- amorphous Al2O3 with 7.2×10¹⁴ OH/cm², reaction O-H* + Ru(EtCp)2 → O-Ru(EtCp)* + EtCpH (Ru(EtCp)2 = bis(ethylcyclopentadienyl)ruthenium) at a full inhibitor layer of (dimethylamino)trimethylsilane (bound by SiMe3(NMe2) + H* → SiC3H9* + C2H7N; 2.7 per nm²), less one molecule per cell,, lateral cell area 1.11 nm², under 10 Pa of gas: transition-state theory on rev-vdW-DF2//r²SCAN+rVV10 (remark: not checked against measurements; an unconfirmed saddle; one patch of a glass that a learned potential made; the slab has a lower form; with estimated vibrations) log10(net TOF / s⁻¹) at 150 °C, without competing reactions -27.1, log10(net TOF / s⁻¹) at 250 °C, without competing reactions -22.4, log10(net TOF / s⁻¹) at 350 °C, without competing reactions -19.2
- a-Si3N4 with an areal density of 4.3 per nm² for NH2 and 4.3 per nm² for NH, reaction Ru(C6H6)(chd) → Ru(C6H6)* + chd (Ru(C6H6)(chd) = (benzene)(1,3-cyclohexadiene)ruthenium) at a full inhibitor layer of acetic acid (bound by AcOH + NH2* → C2H3O2* + NH3; 4.3 per nm²), lateral cell area 1.16 nm², under 10 Pa of gas: transition-state theory on optB88-vdW//r²SCAN+rVV10 (remark: not checked against measurements; from a constrained structure, not a true saddle; its edge-sharing tetrahedra may be unusually reactive; one patch of a glass that a learned potential made; the constraint may raise the top; the slab has a lower form; the true top may be higher; with estimated vibrations) log10(net TOF / s⁻¹) at 150 °C, without competing reactions -33.8, log10(net TOF / s⁻¹) at 250 °C, without competing reactions -27.5, log10(net TOF / s⁻¹) at 350 °C, without competing reactions -23.2
- amorphous SiO2 with 4.1 OH per nm², reaction OH* + Hhfac → hfac* + H2O (Hhfac = hexafluoroacetylacetone (enol)), 1.45 nm² cell, gas at 10 Pa: transition-state theory on HSE06-D3(BJ)//r²SCAN+rVV10 (remark: r2SCAN+rVV10 missed its lab check on sticking probabilities; one patch of a glass that a learned potential made; the slab has a lower form) log10(net TOF / s⁻¹) at 150 °C, without competing reactions -8.7, log10(net TOF / s⁻¹) at 250 °C, without competing reactions -7.8, log10(net TOF / s⁻¹) at 350 °C, without competing reactions -7.1, log10(net TOF / s⁻¹) at 450 °C, without competing reactions -6.6
- amorphous HfO2 with 6.7×10¹⁴ OH/cm², reaction aniline → aniline* (which only swaps a proton with the surface), lateral cell area 1.19 nm², under 10 Pa of gas: transition-state theory on rev-vdW-DF2//r²SCAN+rVV10 (remark: this method missed its lab check on sticking probabilities; one patch of a glass that a learned potential made; other bonds change too; the product can fall back, so it assumes a further step that takes 1 s; the saddle may be that of another motion; the step only swaps a proton, and leaves the molecule whole; with estimated vibrations) log10(net TOF / s⁻¹) at 150 °C, without competing reactions -1.3, log10(net TOF / s⁻¹) at 250 °C, without competing reactions -3.2, log10(net TOF / s⁻¹) at 350 °C, without competing reactions -4.9, log10(net TOF / s⁻¹) at 450 °C, without competing reactions -6.2
- clean (110) surface of tungsten, reaction [C5H14NSi]* + Hf(MeCp)2Me(OMe) → Me* + [C5H14NSi]Hf(MeCp)2(OMe)* (Hf(MeCp)2Me(OMe) = methoxo(methyl)bis(methylcyclopentadienyl)hafnium) at a full inhibitor layer of (dimethylamino)trimethylsilane (bound by SiMe3(NMe2) → SiC5H14N* + ½ H2; 2.0 per nm²), lateral cell area 1.48 nm², under 10 Pa of gas: transition-state theory on r²SCAN+rVV10 (remark: not checked against measurements; from a constrained structure, not a true saddle; other bonds change too; with estimated vibrations) log10(net TOF / s⁻¹) at 150 °C, without competing reactions -21.5, log10(net TOF / s⁻¹) at 250 °C, without competing reactions -18.4, log10(net TOF / s⁻¹) at 350 °C, without competing reactions -16.4
- bare TiN(100) slab, reaction MoCl5 → MoCl5* (between the inhibitors) at a full inhibitor layer of methanethiol (bound by MeSH → CH3S* + ½ H2; 6.2 per nm²), less one molecule per cell,, lateral cell area 1.78 nm², under 10 Pa of gas: transition-state theory on r²SCAN+rVV10 (remark: not checked against measurements; from a constrained structure, not a true saddle; its electronic state is in doubt; the adsorbed precursor is ionized, so this holds only at about one per cell; the product can fall back, so it assumes a further step that takes 1 s; the top may be a constrained point on the way into the layer; with estimated vibrations) log10(net TOF / s⁻¹) at 250 °C, without competing reactions 4.1, log10(net TOF / s⁻¹) at 400 °C, without competing reactions 3.4, log10(net TOF / s⁻¹) at 550 °C, without competing reactions 0.1
- clean (0001) surface of ruthenium, reaction Hf(NO3)4 → HfN4O11* + O* (in which further bonds part too), lateral cell area 1.01 nm², under 10 Pa of gas: transition-state theory on rev-vdW-DF2//r²SCAN+rVV10 (remark: this method missed its lab check on sticking probabilities; an upper limit; no saddle was found; other bonds change too) log10(net TOF / s⁻¹) at 150 °C, without competing reactions 4.1, log10(net TOF / s⁻¹) at 250 °C, without competing reactions 4.0, log10(net TOF / s⁻¹) at 350 °C, without competing reactions 4.0, log10(net TOF / s⁻¹) at 450 °C, without competing reactions 4.0